formula, symmetry, case, method, result, expt.
In4PN3, P-43m, "Ge substituting for P, 1 in 4", DFT-r2SCAN, lattice constant a 5.245 Å; mean distance from the doped site to its 4 nearest neighbours 2.482 Å; change in volume per atom 0.946 %, -
B2NP, Cm, "Si substituting for N (site 1 of 3), 1 in 8", DFT-PBE, lattice constant a 10.32 Å; lattice constant b 5.825 Å; lattice constant c 6.053 Å; mean distance from the doped site to its 4 nearest neighbours 1.981 Å; change in volume per atom 4.618 %, -
alpha-molybdenum disilicide, -, -, DFT-PBEsol, lattice constant a 3.194 Å; lattice constant c 7.829 Å, "a = 3.203, c = 7.89 Å (CaC2 type)"
TiAs, P63/mmc, "P substituting for As (site 2 of 2), 1 in 16", DFT-PBE, lattice constant a 3.645 Å; lattice constant c 12.06 Å; mean distance from the doped site to its 6 nearest neighbours 2.563 Å; change in volume per atom -0.638 %, -
SnSi5C6, "Cm, monoclinic", "Al atom occupying a Sn lattice site (Al_Sn), 1 in every 4 substituted", DFT-PBEsol, lattice constant a 16.40 Å; lattice constant b 3.125 Å; lattice constant c 5.472 Å; mean distance from the doped site to its 4 nearest neighbours 1.974 Å; change in volume per atom -1.403 %, -
AlMoB MAB phase, -, "Ga atom occupying an Al lattice site (Ga_Al), 1 in every 10 substituted", DFT-PBEsol, lattice constant a 3.187 Å; lattice constant b 13.95 Å; lattice constant c 3.096 Å; mean distance from the doped site to its nearest neighbour 2.335 Å; change in volume per atom -0.056 %, -
NbTa2N3, "P3, trigonal", "Mo atom occupying a Nb lattice site (Mo_Nb) (3-fold site), 1 in every 6 substituted", DFT-r2SCAN, lattice constant a 5.205 Å; lattice constant c 5.808 Å; mean distance from the doped site to its 3 nearest neighbours 2.023 Å; change in volume per atom -0.298 %, -
CdZnO2, R3m, -, DFT-PBEsol, lattice constant a 3.354 Å; lattice constant c 16.96 Å; density 6.322 g/cm³; mean distance to the nearest neighbour 2.013 Å; shortest distance between two atoms 1.935 Å, -
GeSi2N4, "Pm, monoclinic", "C atom occupying a N lattice site (C_N) (site 4 of 8), 6.25% C-doped", DFT-PBEsol, lattice constant a 7.769 Å; lattice constant b 2.980 Å; lattice constant c 7.765 Å; mean distance from the doped site to its 3 nearest neighbours 1.830 Å; change in volume per atom 1.138 %, -
indium antimonide-I, -, "Pb atom occupying an In lattice site (Pb_In), 1 in every 16 substituted", DFT-r2SCAN, lattice constant a 6.587 Å; mean distance from the doped site to its 4 nearest neighbours 2.981 Å; change in volume per atom 1.341 %, -
hcp indium, -, "Al on a lattice site (Al_In), 1 in every 36 substituted", DFT-PBE, lattice constant a 3.381 Å; lattice constant c 5.527 Å; mean distance from the doped site to its 12 nearest neighbours 3.312 Å; change in volume per atom -1.015 %, -
willemite-II Si3N4, I-43d, "Se substituting for N, 1 in 16", DFT-PBE, lattice constant a 6.619 Å; mean distance from the doped site to its 3 nearest neighbours 2.253 Å; change in volume per atom 6.166 %, -